At the PBEsol on HSE06 geometries level, B on Si's site next to vanadium (V, which isn't a vacancy) on Si's site in 4H-SiC (P63mc) (4H polytype, charge -1, spin 1/2, on the hexagonal site of Si and the quasi-cubic site of Si, about C1 symmetry, nucleus: V with 4 C at 1.95 to 2.02 Å, part of the defect and with the most spin) (remark: not checked against measurements; the sign means little, as η is near 1) shows a ⁵¹V nuclear quadrupole coupling constant (NQCC) of -5.04 MHz.